WC predicts that a neutral O vacancy in rutile GeO2 (P42/mnm) (24-atom cell, Ge-rich) (remark: doubtful: it includes the strain energy of another functional's geometry) has a defect formation energy of 1.97 eV.
DFT-PBEsol gives bismuth incorporated on the lead sublattice in tantalum lead sulfide TaPbS₂ (P6₃/mmc, no. 194) (1 out of 8) (remark: doubtful) a density of electronic states g(E) within roughly 0.4 eV on either side of the Fermi level of 0.332 states/eV per atom.
DFT-PBEsol predicts that the (110) facet of chalcopyrite AgGaS₂ (film 8.0 angstroms in thickness) has a calculated minimum direct band gap of 1.801 eV. In the lab, bulk AgGaS2 (chalcopyrite, I-42d) shows a band gap of 2.64 eV (298 K, direct).
MACE-MPA-0 (machine-learned potential) gives HfO₇SiY₂ (Cm, no. 8) a cell volume per atom of 14.9 A^3/atom.